DFT results

Compound  Space group  System  Theory  Remark  Substitution energy [eV]
WMoS2Se2  P-6m2  Nb substituting for W, 1 in 4  r2SCAN+rVV10  doubtful: it includes the strain energy of another functional's geometry  -1.2
tetragonal WSi2  I4/mmm, No. 139  Ge on the Si site, 1 in 18  revPBE  -  0.8
ordered LaAl1.5In0.5  Pmm2, No. 25  Hg on the Al site (next to 3 Al), 1 in 12  PBE  doubtful: it includes the strain energy of another functional's geometry  -0.3
W2MoSi6  Immm  Zn substituting for Si (next to 1 Mo, 5 Si and 4 W), 1 in 18  PBE  -  1.1
Ni3CoSi8  Pm-3m, No. 221  Ag on the Ni site, 1 in 6  rSCAN  doubtful: it includes the strain energy of another functional's geometry  4.0
ordered Mg0.5Zn0.5SnO3  R3, No. 146  Al on the Zn site, 1 in 4  r2SCAN  -  -1.9
ordered Ga0.5In1.5O3  R3, No. 146  Si on the Ga site, 1 in 4  PET-OMAD-S (machine-learned potential)  -  -1.7
NbTaN  P31m, No. 157  As on the N site (site 1 of 2), 1 in 9  MACE-MPA-0 (machine-learned potential)  -  4.2